At the HSE06 on r2SCAN geometries level, a Ga atom (bonded to 5 O; 3.00 Å from the defect) at an O vacancy holding two H (charge 0; as two H on metals; the missing O was bonded to 3 In and 1 Zn; nearest metals Zn at 1.9 Å, In at 2.2 Å, In at 2.2 Å, In at 2.3 Å and Ga at 3.1 Å) in amorphous InGaZnO4 (cooled at 3 K/ps) (remark: such values missed their lab check; a learned potential made the glass) shows a ⁷¹Ga quadrupolar coupling constant C_Q of -18.1 MHz.

According to HSE06 on r2SCAN geometries, a Ga atom (with a share of the trapped electrons; neighbours O at 1.96, 1.97, 1.98 and 2.17 Å; nearest metal Ga at 2.52 Å; 1.72 Å from the defect) at an O vacancy (charge 0; the missing O was bonded to 3 Ga; nearest metals Ga at 1.3 Å, Ga at 1.7 Å, Ga at 2.4 Å, Ga at 3.3 Å and Ga at 3.7 Å) in non-crystalline Ga₂O₃ (remark: such values missed their lab check; a learned potential made the glass) has a ⁷¹Ga quadrupolar coupling constant C_Q of -17.0 MHz and an electric-field-gradient (EFG) asymmetry η of 0.33.

At the HSE06 on r2SCAN geometries level, a Ga atom (bonded to 5 O; 3.45 Å from the defect) at interstitial H (charge -1; as H on metal; nearest metals Ga at 1.7 Å, In at 2.0 Å, Ga at 2.7 Å, In at 3.3 Å and In at 3.3 Å) in amorphous In-Ga oxide (In:Ga = 1:1) (remark: such values missed their lab check; a learned potential made the glass; usually not the lowest form at this charge) shows a ⁷¹Ga quadrupolar coupling constant C_Q of -18.9 MHz.

According to LAK on r2SCAN geometries, a Ga atom (bonded to 4 O; 3.26 Å from the defect) at interstitial H (charge +1; as a hydroxyl; nearest metals Ga at 2.3 Å, Ga at 2.5 Å, Ga at 2.5 Å, In at 2.6 Å and Zn at 3.0 Å) in amorphous In-Ga-Zn oxide (In:Ga:Zn = 2:2:1) (remark: such values missed their lab check; a learned potential made the glass) has a ⁷¹Ga quadrupolar coupling constant C_Q of 26.1 MHz.

At the LAK on r2SCAN geometries level, a Ga atom (bonded to 4 O; 3.94 Å from the defect) at interstitial H (charge -1; as H on metal; nearest metals Zn at 1.7 Å, In at 2.0 Å, In at 2.6 Å, Zn at 3.0 Å and Ga at 3.1 Å) in amorphous InGaZnO_x (In/Ga/Zn molar ratio 1/2/1) (remark: such values missed their lab check; a learned potential made the glass; usually not the lowest form at this charge) shows a ⁷¹Ga quadrupolar coupling constant C_Q of -11.4 MHz.

According to LAK on r2SCAN geometries, a Ga atom (bonded to 4 O; 3.93 Å from the defect) at interstitial H (charge +1; as a hydroxyl; nearest metals In at 2.5 Å, Zn at 2.5 Å, Zn at 2.5 Å, Ga at 2.9 Å and In at 3.2 Å) in amorphous InGaZnO_x (In/Ga/Zn molar ratio 1/1/2) (remark: such values missed their lab check; a learned potential made the glass) has a ⁷¹Ga quadrupolar coupling constant C_Q of 12.8 MHz.

At the r²SCAN level, a Ga atom (bonded to 5 O; to 6 O without the defect; 2.28 Å from the defect) at an O vacancy holding one H (charge +1; as H on metal; the missing O was bonded to 3 Ga; nearest metals Ga at 1.8 Å, Ga at 2.2 Å, Ga at 2.3 Å, Ga at 2.8 Å and Ga at 3.4 Å) in amorphous In-Ga mixed oxide with a molar In-to-Ga ratio of 1:5 (remark: such values missed their lab check; a learned potential made the glass) shows a ⁷¹Ga quadrupolar coupling constant C_Q of -20.5 MHz and an electric-field-gradient (EFG) asymmetry η of 0.49.

According to LAK on r2SCAN geometries, a Ga atom (bonded to 4 O; 3.73 Å from the defect) at interstitial H (charge -1; as a hydroxyl; nearest metals Ga at 2.4 Å, Zn at 2.5 Å, Zn at 2.5 Å, Zn at 2.6 Å and Zn at 3.0 Å) in amorphous Ga-Zn mixed oxide with a molar Ga-to-Zn ratio of 1:5 (remark: such values missed their lab check; a learned potential made the glass; it may ionize in a larger cell; metals trap two of the electrons, and in HSE06 such forms are almost never as stable as charge +1; includes a lasting rearrangement of the glass) has a ⁷¹Ga quadrupolar coupling constant C_Q of -19.2 MHz.